Calculated properties

[PBEsol] OH-terminated α-cristobalite SiO₂(101) with 4.9 single Si-OH groups per nm², band of the skeletal bend at C bonded to O and Ru (mixed with the skeletal bend at Ru bonded to seven C and O; antisymmetric Ru-C stretch of C bonded to O and Ru; the 2nd highest in wavenumber of 3 such; one mode per cell) at the reacting site after the step O-H* + RuCpEt(CO)2 → O-Ru(C5H5)(CO)2* + C2H6, cell area 1.6 nm² (remark: such values missed their lab check in r2SCAN+rVV10; the product may have lower forms): harmonic wavenumber = 532 cm-1
[r2SCAN] sphalerite-type cadmium(II) telluride, substitutional P on the Te site paired with substitutional As on the Te site, charge +1, Cs symmetry, local vibrational mode: the 2nd highest of 4: harmonic wavenumber = 285 cm-1, harmonic wavenumber (64-site cell, one k-point) = 288 cm-1
[PBEsol] clean (0001) surface of ruthenium, band of the scissor of CH2 bonded to C and three Ru (one mode per cell) at the reacting site after the step ZnEt2 → ZnEt* + Et*, cell area 1.0 nm² (remark: such values missed their lab check in r2SCAN+rVV10; the product may have lower forms): harmonic wavenumber = 1063 cm-1
[r2SCAN+rVV10] clean (110) surface of molybdenum, band of the antisymmetric deformation of CH3 bonded to Al (mixed with the antisymmetric deformation of CH3 bonded to Al and Mo; 2 modes per cell) at the reacting site after the step AlMe3 → AlMe2* + Me*, cell area 1.1 nm² (remark: such values missed their lab check in r2SCAN+rVV10; the product may have lower forms): harmonic wavenumber (intensity-weighted mean) = 1427 cm-1, harmonic wavenumber with D in place of H = 1035 cm-1